wurtzite AlN (space group P63mc), C on N's site next to Zn on Al's site, charge -1, spin 1/2, about C3v symmetry, nucleus: N with 4 Al at 1.88 to 1.92 Å, 2.97 Å from the atom with the most spin, mean of 3 alike by r2SCAN on HSE06 geometries (remark: in a test radical the isotropic part was over 25% off the all-electron value) => isotropic ¹⁴N hyperfine coupling a 6.81 MHz, axial ¹⁴N hyperfine coupling b (A∥ = a + 2b) 2.00 MHz
zincblende gallium phosphide (space group #216), N–vacancy complex (NP–VGa), charge -3, atom: Ga with 1 N at 1.91 Å and 3 P at 2.42 Å, 1.9 Å from the defect by HSE06 ΔSCF on r2SCAN geometries (remark: such values missed their lab check, which had only other elements; one k-point can split like atoms by about 0.3 eV) => core-level Ga 2p binding-energy shift (relative to the perfect crystal) -0.89 eV
gas-phase reaction TiBr$_3$F + HF → TiBr$_2$F$_2$ + HBr by ωB97X-D3(BJ) => reaction entropy at 298 K and 1 bar 9.0 J/(mol K), zero-point contribution to the reaction enthalpy -4.8 kJ/mol
bare monoclinic HfO2(001), N atom (in C2H6N; bonded to 2 C, and to Hf of the surface) of reacted SiH(NMe2)3 (split into C4H13N2Si (on Hf and O) and C2H6N (on Hf)), coverage 0.95 per nm² by r2SCAN on r2SCAN+rVV10 geometries (remark: the surface is metastable, as it has a lower form; other products may be lower) => Bader charge of N (ground state) -1.31 e, Bader charge of N (with the core hole, counting its charge) -1.20 e, adsorbate's gain of Bader electrons with the core hole (which overstates the charge transfer) 0.30
cleavage of the Zr–O bond by aqueous F⁻ in the Zr(OH)$_3$-OZr(OH)$_3$ cluster model of ZrO$_2$, microsolvated with 1 extra explicit H₂O, c(etchant) = 1 mol L⁻¹, new group adds to the metal first by ωB97M-V/SMD//B3LYP-D4 (remark: this method missed its lab check; includes the metal's uptake of water; the metal may hold too few waters; with so few waters the separated reactants lie too high, so the etchant seems too reactive; forms with a further bridge, which can be much lower, were left out) => Gibbs energy of the product complex relative to the separated reactants (25 °C) -40.4 kJ/mol
reaction HfCp2Cl2* + Si* → HfCp2Cl* + SiCl* on Si-terminated HfSi(210) (axes b < c < a) by rev-vdW-DF2 (remark: this method puts whole depositions too far uphill) => reaction energy (each species adsorbed separately) 0.49 eV
a-In-Zn-O (cation ratio In:Zn = 2:1), In atom (neighbours O at 2.02, 2.07, 2.10, 2.29 and 2.37 Å; nearest metal Zn at 2.78 Å; 2.72 Å from the defect) at an O vacancy with one H 3.6 Å away (charge 0; as H on metal; the missing O was bonded to 3 In; the metals nearest to the vacant site are In at 2.0 Å, In at 2.0 Å, In at 2.7 Å, In at 3.4 Å and In at 3.5 Å) by HSE06 on r2SCAN geometries (remark: not checked against measurements; a learned potential made the glass; it may ionize in a larger cell; this method's Ga and In couplings were 30 to 70% too small in two measured radicals; the isotropic part lacks core polarization; this form is never the stable one in HSE06) => isotropic ¹¹⁵In hyperfine coupling -36.3 MHz, principal ¹¹⁵In hyperfine value (smallest in size) -21.7 MHz, principal ¹¹⁵In hyperfine value (middle in size) -43.6 MHz, principal ¹¹⁵In hyperfine value (largest in size) -43.7 MHz
H$_2$ adsorbate on Rh(111) with a preadsorbed Me-amd density of 2.5 nm⁻², 1.57 nm² cell, Me-amd: N,N'-dimethylacetamidinate by rev-vdW-DF2 (remark: it may split as it lands) => net Bader charge on the adsorbate -0.01 e, work function change on adsorption -0.03 eV, highest harmonic wavenumber of the adsorbate 2208 cm-1
cubic silicon (space group #227), Ni interstitial at the 90° Shockley partial dislocation, Burgers vector 1/6⟨112⟩, line along ⟨110⟩, glide plane (111), core structure: glide set, with the single-period reconstruction, one defect per 15.4 Å of line by dielectric-dependent r2SCAN hybrid on r2SCAN geometries (remark: the same calculation in r2SCAN missed its lab check; the clean core has a lower form, which was corrected for) => binding energy to the dislocation (positive if they attract, charge 0) 0.66 eV
NH$_3$* dissociation to NH$_2$* + H* on C$_6$H$_6$/Mo(321) with 1.2 C$_6$H$_6$ species/nm², supercell area of 1.67 nm² by harmonic transition-state theory on RPBE//rev-vdW-DF2 (remark: any barrier to entering the layer is left out) => log10 of the reaction probability per collision from the gas (300 °C, if the layer doesn't block it) -2.9
bare Ru(0001) surface, band of the antisymmetric C-H stretch of CH2 bonded to C and Zn (mixed with the antisymmetric C-H stretch of CH3 bonded to C; one mode per cell) at the reacting site before the step ZnEt* → Zn* + Et* (earlier: ZnEt2 dissociates at its bond to Et), 1.0 nm² surface cell by PBEsol => mean length of the stretching bonds 1.105 Å
m-zirconia, Hf–O complex (Hf$_{\mathrm{Zr}}$–O$_{\mathrm{i}}$), charge +2, atom: O with 2 O at 1.47 to 1.50 Å and 2 Zr at 2.29 to 2.60 Å, part of the defect by r2SCAN ΔSCF (remark: such values missed their lab check; less sure, as charge may have moved towards the hole) => core-level O 1s binding-energy shift (relative to the mean over O's sites in the perfect crystal) 5.61 eV, final-state (screening) part of the O 1s shift (relative to the mean over O's sites in the perfect crystal) -0.40 eV
cubic zinc telluride (space group #216), under uniaxial tension along [110], all other stress components relaxed by r2SCAN => true tensile stress (at 30% tensile strain) 7.64 GPa, true tensile stress (at 32.5% tensile strain) 7.53 GPa
Si vacancy with added 3 H near the interface of pseudomorphic Si0.5Ge0.5 on Si(001), depth in Si = 3.4 Å, relative to interface 1 by HISS (remark: one site in one model; the defect moves or rebonds away from this site; not checked against measurements) => passivation reaction energy (negative if exothermic) exchanging atoms with H2 molecules (Fermi level at mid-gap of Si0.5Ge0.5) -2.84 eV
α-cristobalite SiO2(101) with 4.9 single silanols per nm², reaction La-O-H* + Zr(NMe2)4 → La-O-Zr(NMe2)3* + HNMe2 (next cycle's ligand exchange; following O-H* + LaCp3 → O-La(C5H5)2* + CpH and then O-La(C5H5)2* + H2O → O-La(C5H5)(OH)* + CpH and then O-La(C5H5)(OH)* + H2O → O-La(OH)2* + CpH; the grafted La is bonded to two O and two OH of the surface), 1.63 nm² cell by RPBE//r2SCAN+rVV10 (remark: r2SCAN+rVV10 missed its lab check on barriers; a barrierless path may exist; a lower path may exist; the starting surface has a lower form) => transition-state energy (relative to the separated reactants) 0.16 eV, reverse barrier (from the adsorbed products) 1.44 eV, overall barrier (largest rise from any state to a later one, desorption included) 0.55 eV
Ti-site Nb in amorphous TiB$_2$, mean across local environments, one per site by r2SCAN (remark: not checked against measurements; a learned potential made the glass; sites were chosen for an easy hop of the host's atom) => binding energy to a neighbouring Ti vacancy (positive if they attract) 0.06 eV, barrier to hop into a neighbouring Ti vacancy 2.21 eV, activation energy of the vacancy hop relative to Ti's own (barrier difference less binding) 0.44 eV
freestanding Hf$_{0.5}$Zr$_{0.5}$O$_2$ membrane with (111) faces and 6 cation layers, derived from the polar oIII polymorph (Pca2_1), polar axis c, Hf and Zr in alternate planes, with 1 × (OH⁻ added on the positive face and H⁺ added on the negative face), doped with 2 La for Hf and 1 O vacancy per 45 Å² cell, dopants in the outermost cation layer at the polarization's positive face by r2SCAN+rVV10 (remark: not checked against measurements) => mean change on doping in the bond vectors of cation layer 1 (counted from the polarization's positive face) 0.52 Å, mean change on doping in the bond vectors of cation layer 2 (counted from the polarization's positive face) 0.12 Å, mean change on doping in the bond vectors of cation layer 3 (counted from the polarization's positive face) 0.03 Å, mean change on doping in the bond vectors of cation layer 4 (counted from the polarization's positive face) 0.01 Å, mean change on doping in the bond vectors of cation layer 5 (counted from the polarization's positive face) 0.00 Å, mean change on doping in the bond vectors of cation layer 6 (counted from the polarization's positive face) 0.00 Å
a-Al$_2$O$_3$/a-InGaZn$_4$O$_7$ stack, O atom (bonded to 1 H at 0.97 Å, 3 Zn at 2.07 to 2.27 Å and 1 In at 2.39 Å; bonded to the added H; 7.0 Å into the amorphous InGaZn4O7 from the interface) at N on O's site with added H (charge +5; spin moment 1 μB; 6.7 Å into the amorphous InGaZn4O7 from the interface) in a stack by r2SCAN ΔSCF on HSE06 geometries (remark: atoms' shifts narrowly missed their lab check; one small model of the interface; the mean of any spin-split line; includes a wider rearrangement of the stack; an unsure alignment; atoms move off their sites) => core-level O 1s binding-energy shift (relative to the mean line inside the amorphous InGaZn4O7 without the defect) 2.11 eV
hexagonal titanium silicon carbide (space group #194), vacancy-mediated migration of Fe, occupying the Si lattice site, associated with a missing Si atom by optB86b-vdW on r2SCAN geometries (remark: the same calculation in r2SCAN missed its lab check; a lower path may be missing) => activation energy of diffusion at a fixed vacancy concentration 0.85 eV
intralayer Al interstitial in free-standing monolayer 2H-MoSe$_2$ by rev-vdW-DF2 (remark: the same atoms are lower as another defect; not checked against measurements) => formation energy when neutral (from fcc Al) 3.77 eV
reaction Ni(tmeda)Cl2(g) + 5 SiH2Cl2(g) → NiSi(s) + tmeda(g) + 4 SiHCl3(g) + 3 H2(g), tmeda: tetramethylethylenediamine by optB88-vdW//rev-vdW-DF2 (remark: this method missed its lab check, putting depositions too far uphill) => electronic reaction energy -1.96 eV, reaction free energy with each gas at 1 bar (200 °C) -3.19 eV, reaction free energy with each gas at 1 bar (300 °C) -3.40 eV, reaction free energy with each gas at 1 bar (400 °C) -3.62 eV
addition channel of the gas-phase OsO$_4$ + HI reaction leading to OsO$_3$(OH)I by ωB97X-D3(BJ) => Hirshfeld charge on the Os in the product 0.86 e
bare W(110) surface, band of the C-O stretch of O bonded to C and two W (the lower in wavenumber of 2 such; one mode per cell) at the reacting site after the step Mo(CO)6 → Mo(CO)5* + CO*, 1.1 nm² surface cell by r2SCAN+rVV10 (remark: such values missed their lab check in r2SCAN+rVV10; the product may have lower forms) => harmonic wavenumber 991 cm-1
tungsten diselenide, recoil event initiated on the selenium sublattice, 2H polytype, bonded to 3 W, 150-atom supercell at 0 K, r2SCAN+rVV10 lattice, recoil along [0.7 0.3 -1 0.48], 31° off a bond direction, passing 0.9 Å from the Se atom 4.6 Å ahead, single trajectory at 67.5 eV recoil by r2SCAN molecular dynamics => potential energy over the perfect crystal's (at 698.21 fs) 39.16 eV, potential energy over the perfect crystal's (at 1039.66 fs) 26.28 eV, potential energy over the perfect crystal's (at 1561.57 fs) 23.76 eV